Within r2SCAN meta-GGA, NbMoRhAl (P4mm) is found to have a ΔH$_f$ of -0.40 eV/atom.

cubic YHg (Pm-3m, #221) was studied in revPBE, where its ΔH$_f$ equals -0.85 eV/atom.

trigonal RuTi$_2$C$_2$N (P-3m1, #164) was studied in PET-OMat-S (machine-learned potential), where its ΔH$_f$ equals -0.64 eV/atom.

cubic Ti$_3$CdC (Pm-3m, #221) was studied in DFT (PBEsol), where its ΔH$_f$ equals -0.51 eV/atom.

Within r2SCAN meta-GGA, Al2PSb (R3m) is found to have a ΔH$_f$ of -0.41 eV/atom.

tetragonal TaZrC$_2$ (I4$_1$/amd, #141) was studied in WC (remark: doubtful: it includes the strain energy of another functional's geometry), where its ΔH$_f$ equals -0.84 eV/atom.

rhombohedral ZrTiN$_2$ (R3m, #160) was studied in r2SCAN meta-GGA, where its ΔH$_f$ equals -1.59 eV/atom.

orthorhombic BaSrPd$_4$As$_4$ (Cmmm, #65) was studied in DFT (PBEsol), where its ΔH$_f$ equals -0.79 eV/atom.